DFT results

With r²SCAN+rVV10//rev-vdW-DF2, we obtain for the reaction Ru(C6H6)(chd)* → Ru(cyclo[CCHCHCHCHCH])(chd)* + H* on Ru(0001) precovered with 10.1 H per nm² (1.59 nm² cell, chd: 1,3-cyclohexadiene) (remark: the same calculation in rev-vdW-DF2 missed its lab check on clean surfaces' barriers; the search may have missed a lower arrangement of the layer; any barrier to entering the layer is left out) a TS energy vs. gas-phase reactant of -1.02 eV.